DFT results

DD-PBE0 on HSE06 geometries run on diamond cubic Si (Fd-3m), Au on Si's site next to In on Si's site, charge +1, spin 1/2, about Cs symmetry, nucleus: Au with 3 Si at 2.40 to 2.43 Å and 1 In at 2.73 Å, part of the defect, 2.4 Å from the atom with the most spin (remark: transition-metal guests' couplings missed their lab check) finished: isotropic ¹⁹⁷Au hyperfine coupling a = -25.6 MHz, axial ¹⁹⁷Au hyperfine coupling b (A∥ = a + 2b) = 13.9 MHz